First-principles data

Task: estimate the PBE result for Al2SbAs (P-4m2).
Answer: ΔH_mix relative to AlSb (F-43m) and AlAs (F-43m) 34.37 meV per atom

Task: estimate the PET-OMat-S (machine-learned potential) result for Co6Pd (#12).
Answer: formation energy 0.04 eV/atom

Task: estimate the LDA result for a neutral Ni vacancy in Ti2MoNi (Fm-3m) (32-atom cell, from the pure elements) (remark: doubtful: it includes the strain energy of another functional's geometry).
Answer: E_f 2.98 eV

Q: What does PBEsol give for Gd3InN (#221)?
A: The total magnetic moment per atom is 4.26 μB per atom.